First-principles data

HfNiSi in P4/nmm, no. 129 by PBEsol -> density of states N(E) averaged over approximately EF ± 0.2 eV 0.507 states/eV per atom, polycrystalline shear modulus in the Voigt-Reuss-Hill approximation 101.8 GPa, E_VRH 256.5 GPa, c11 280.0 GPa, c12 106.2 GPa, c13 124.5 GPa
LaY2NC2 in P-3m1, -2% biaxial strain in the (0001) plane by r²SCAN (remark: without LO-TO splitting) -> highest optical phonon frequency at Γ 489 cm^-1
2H-WS2 in P63/mmc, +1.5% biaxial strain in the (0001) plane by vdW-DF -> E(ε) − E(0) 6.718 meV/atom, mean in-plane stress σ∥ (positive = tensile) 3.595 GPa
MgAlIn2 in I-4m2 by HSE06 -> heat of formation 0.02 eV atom⁻¹